Simulation summary

Within r²SCAN, BaRhIrAs2 in I-4m2 is found to have an average volume of barium atoms by Bader partitioning of 26.4 Å3, an average volume of rhodium atoms by Bader partitioning of 17.7 Å3, an average volume of iridium atoms by Bader partitioning of 20.7 Å3 and an average volume of arsenic atoms by Bader partitioning of 21.2 Å3.
ScPd6Al in P4/mmm was studied in r²SCAN, where its plasma frequency equals 4.14 eV, its rms electron group velocity at E_F equals 3.69 ×10⁵ m/s, its ρλ equals 12.7 ×10⁻¹⁶ Ω m², its plasma frequency along the direction where it is lowest equals 3.95 eV, its ω_p,max equals 4.23 eV and its ρ_0λ along the best axis equals 12.5 ×10⁻¹⁶ Ω m².
Within r²SCAN, BaAgSn in P63/mmc is found to have an unscreened intraband plasma energy of 3.66 eV, a minimum unscreened plasma energy over polarizations of 1.80 eV, a lowest plasmon excitation energy of 2.71 eV, a transparency bandwidth above the plasmon resonance of 0.00 eV, a −ε_1/ε_2 at 633 nm of 0.66 and an opaque-surface solar absorptance α_sol of 47 %.
Mg2Pd2Pt4B in I4/mmm was studied in r²SCAN, where its modulus of rigidity (G) equals 62.1 GPa, its elastic modulus equals 168 GPa, its Poisson's ratio equals 0.35, its mass per unit volume equals 13.3 g cm⁻³, its incompressibility K equals 185 GPa and its universal anisotropy index A^U equals 0.24.
Within r²SCAN, Ta4Mo3 in I4/mmm is found to have a heat of formation of -0.18 eV per atom.
Within HSE, LuOAt in P4/nmm is found to have a calculated VBM–CBM gap of 3.36 eV.
Within r²SCAN, La2Pd5 in Cccm is found to have a plasma frequency of 2.63 eV, an rms electron group velocity at E_F of 4.09 ×10⁵ m/s, a ρλ of 31.7 ×10⁻¹⁶ Ω m², a plasma frequency along the direction where it is lowest of 1.96 eV, an ω_p,max of 3.20 eV and a ρ_0λ along the best axis of 21.0 ×10⁻¹⁶ Ω m².
Fe3Co in Cmmm was studied in r²SCAN, where its modulus of rigidity (G) equals 99.1 GPa, its elastic modulus equals 254 GPa, its Poisson's ratio equals 0.28, its mass per unit volume equals 8.20 g cm⁻³, its incompressibility K equals 195 GPa and its universal anisotropy index A^U equals 0.55.
Within r2SCAN+U, CrV3O9 in C2/c is found to have a ∂E_g/∂p of -50.3 meV/GPa, a calculated slope of E_g versus the natural logarithm of volume of 2.14 eV, a calculated logarithmic volume derivative of the minimum direct bandgap of 2.00 eV, a volume dependence of the magnetic moment, ∂ln m/∂ln V of 0.07 and an incompressibility K of 42.5 GPa.
NaInF3 in C2/m was studied in r²SCAN, where its m_e* (DOS) equals 0.63 m_0, its effective DOS N_c (T = 300 K) equals 1.2e+19 cm⁻³, its ΔE to next CB equals 2.08 eV, its hole effective mass equals 3.8 m_0, its m_h* (DOS) equals 12 m_0 and its effective density of states in the valence band at 300 K equals 9.9e+20 cm⁻³.
LaPt4Zn2Al in R-3m was studied in r²SCAN, where its width of the photon-energy range with hyperbolic dispersion equals 0.00 eV and its average imaginary part of the interband relative permittivity (800–2500 nm) equals 42.
Within r2SCAN+rVV10, C6H4ClNO3 in P2_1/c is found to have a mean net atomic charge of C from Bader analysis of 0.62 e, a mean net atomic charge of H from Bader analysis of 0.37 e, a mean net atomic charge of O from Bader analysis of -1.24 e, a mean net atomic charge of N from Bader analysis of -1.33 e and a mean net atomic charge of Cl from Bader analysis of -0.21 e.
ZrCl in P-3m1 was studied in r2SCAN+rVV10 (remark: metallic, and in good metals electrons carry most of the heat), where its ratio of bulk to shear moduli (K/G) equals 2.07, its P-wave velocity V_P equals 4.04 km s⁻¹, its v_t equals 2.19 km s⁻¹, its average acoustic velocity equals 2.45 km s⁻¹, its Debye temperature equals 259 K and its minimum phonon thermal conductivity equals 0.59 W/m-K.
Fr2K4Zn2O5 in C2/m was studied in r2SCAN shifted to the HSE06 gap, where its RI at 589 nm (38° from the c axis) equals 1.81, its refractive index for 589 nm light polarised parallel to the b-axis equals 1.88 and its index of refraction at 38° to the a-axis for a wavelength of 589 nm equals 1.89.
Cs2Li2SrBr6 in C2/m was studied in r2SCAN+rVV10, where its m_e* at 4° from the ab-plane normal equals 0.36 m_0, its electron mass 4° off the a-axis equals 0.41 m_0 and its b-axis electron effective mass equals 0.42 m_0.
Within r²SCAN, Y3GaC in Imma is found to have a modulus of rigidity (G) of 59.8 GPa, an elastic modulus of 145 GPa, a Poisson's ratio of 0.21, a mass per unit volume of 5.09 g cm⁻³, an incompressibility K of 82.5 GPa and a universal anisotropy index A^U of 0.06.
Within r²SCAN, Mn3Ni20P6 in Fm-3m is found to have a partial DOS of Mn 3d states at E_F per eV and Mn atom of 0.12, a partial DOS of Ni 3d states at E_F per eV and Ni atom of 0.23 and a partial DOS of P 3p states at E_F per eV and P atom of 0.098.
Within r2SCAN+rVV10, CrSiTe3 in R-3 is found to have a mean net atomic charge of Cr from Bader analysis of 1.02 e, a mean net atomic charge of Si from Bader analysis of 0.64 e and a mean net atomic charge of Te from Bader analysis of -0.55 e.
La8MgAl7O24 in Pm-3m was studied in r²SCAN, where its elastic constant C11 equals 313 GPa, its elastic constant C12 equals 146 GPa and its elastic constant C44 equals 135 GPa.
Pa2PuO6 in P-3m1 was studied in r²SCAN, where its V/N equals 13.6 Å3/atom.
Within r²SCAN, ZrMnP in P2_1/m is found to have a plasma frequency of 1.97 eV, an rms electron group velocity at E_F of 2.17 ×10⁵ m/s, a ρλ of 30.2 ×10⁻¹⁶ Ω m², a plasma frequency along the direction where it is lowest of 1.73 eV, an ω_p,max of 2.25 eV and a ρ_0λ along the best axis of 25.2 ×10⁻¹⁶ Ω m².
Ba3Ag4 in C2/m was studied in r²SCAN, where its NN Ag–Ag separation equals 2.80 Å and its NN Ba–Ag separation equals 3.45 Å.
LaPdPtZn2 in Imm2 was studied in r²SCAN, where its mean net atomic charge of La from Bader analysis equals 1.58 e, its mean net atomic charge of Pd from Bader analysis equals -0.57 e, its mean net atomic charge of Pt from Bader analysis equals -1.22 e and its mean net atomic charge of Zn from Bader analysis equals 0.10 e.
Cs3Ru2Cl9 in P63/mmc was studied in r2SCAN+SOC, where its valence-band spin splitting equals 0.00 meV, its α (VB spin splitting) equals 0.00 eV Å, its spin splitting of the conduction band equals 0.00 meV and its spin-splitting coefficient α for conduction electrons equals 0.00 eV Å.